DFT results

Compound  Symmetry  Case  Theory  Remark  Surface energy [J m-2]
Cu5Rh  C2/m  (010) surface plane, 5.4 Å thick  r2SCAN+SOC  doubtful: it includes the strain energy of another functional's geometry  1.91
SnPb4Se5  C2/m  (100) surface plane, 12.4 Å thick  N12  doubtful: it includes the strain energy of another functional's geometry  0.26
LaCrS3  Pnma  (001) surface, 19.4 Å film  GAM  doubtful: it includes the strain energy of another functional's geometry  0.56
TaVO4  P2_1/c  (001) surface plane, 7.5 Å thick  PET-OMat-S (machine-learned potential)  -  1.38
IrTa3Zr2  P6_3/mmc  (10-10) surface plane, 9.5 Å thick  MACE-MPA-0 (machine-learned potential)  -  1.92
Ta2Al  I4/mcm  (101) surface, 5.9 Å film  WC  doubtful: it includes the strain energy of another functional's geometry  2.62
SnAu  P4/mmm  (110) surface plane, 14.6 Å thick  WC  doubtful: it includes the strain energy of another functional's geometry  0.54
Sc2MoSi2  P4/mbm  (100) surface, 13.3 Å film  MS1  doubtful: it includes the strain energy of another functional's geometry  2.28
Ni8Co4Fe  C2/m  (100) surface plane, 11.6 Å thick  PBEsol  -  2.96
Al6PdLa2  P-3m1  (10-10) surface plane, 10.5 Å thick  PBEsol  -  1.07
AlNi2Mg  P4/mmm  (110) surface plane, 6.1 Å thick  HSE06  doubtful: it includes the strain energy of another functional's geometry  1.52
NbAlO4  I4_1md  (110) surface plane, 9.1 Å thick  r2SCAN  -  1.06
Al2Au2Sr  P4/nmm  (100) surface plane, 6.7 Å thick  N12  doubtful: it includes the strain energy of another functional's geometry  0.99
Ga2Sc6N  Fm-3m  (111) surface plane, 15.0 Å thick  PET-MAD-S 1.6 (machine-learned potential)  -  1.38
V4CrCo  P4/mmm  (110) surface, 4.1 Å film  r2SCAN+rVV10  -  3.16
Ti3ZrN2  Amm2  (010) surface plane, 3.5 Å thick  HSE06  doubtful: it includes the strain energy of another functional's geometry  2.33
IrAlF6  R-3  (10-10) surface, 4.3 Å film  PET-MAD-S 1.6 (machine-learned potential)  -  0.84
Mg2Cd3SSe4  R3m  (11-20) surface, 6.3 Å film  PET-MAD-S 1.6 (machine-learned potential)  -  0.48
GaZnAg  P3m1  (11-20) surface plane, 5.8 Å thick  LDA  doubtful: it includes the strain energy of another functional's geometry  0.94
In2RhMg  Cmcm  (001) surface plane, 4.2 Å thick  HSEsol  doubtful: it includes the strain energy of another functional's geometry  1.22
Zn2PdTi  F-43m  (110) surface plane, 4.3 Å thick  rMS-RPBEl  doubtful: it includes the strain energy of another functional's geometry  1.46
Cu5Pt2  C2/c  (001) surface plane, 13.6 Å thick  PET-OMat-S (machine-learned potential)  -  1.86
NiTlO3  Pnma  (100) surface plane, 8.0 Å thick  r2SCAN  -  1.14
Pb5S3SeTe  Imm2  (100) surface plane, 4.3 Å thick  HSE06  doubtful: it includes the strain energy of another functional's geometry  0.17
Rh2PdZn3  P4/mmm  (101) surface, 11.3 Å film  PET-MAD-S 1.6 (machine-learned potential)  -  1.94
MnFe2  Fmmm  (001) surface, 17.9 Å film  PET-OMat-S (machine-learned potential)  -  2.49
Al2Sc  P6/mmm  (11-20) surface plane, 6.7 Å thick  mBEEF  doubtful: it includes the strain energy of another functional's geometry  1.31
BeLiAs  P6_3mc  (11-20) surface plane, 5.8 Å thick  PBEsol+D3(BJ)  doubtful: it includes the strain energy of another functional's geometry  1.50
NbLa2MgO6  R-3  (11-20) surface plane, 11.4 Å thick  PBEsol  -  0.95
La2O3  R-3c  (0001) surface plane, 5.1 Å thick  r2SCAN+D4  -  1.06
Al4NiRh2Ru  P4mm  (110) surface plane, 8.4 Å thick  r2SCAN  -  2.11
TiV5  Cmmm  (100) surface, 8.6 Å film  r2SCAN  -  2.43